First-principles data

formula; space group; system; functional; result
CNNaS(110) slab; No. 62; 9.6 Å film; HSE12s; IP 6.07 eV
GeSbV; -; (100) thin film, about 7 Å thick (on the ordered crystal's own axes), with Ta for the outermost V; LDA; work function 4.59 eV